Formula & Case & Theory & Bader charge of the Mg atom [e] & Total Bader charge of the ligands [e] & Outward displacement of the Mg atom [Å] & Length of the Mg atom's shortest bond to the surface [Å] & Number of the Mg atom's remaining bonds to the surface \\
\hline
(10-14) surface of MgCl2 & top Mg atom (originally bonded to 5 Cl) carrying 1 hfac (the surface has 1 Cl fewer), simulation cell with a 1.56 nm² cross-section parallel to the surface & r²SCAN+rVV10 & 1.75 & -0.94 & 0.14 & 2.39 & 4 \\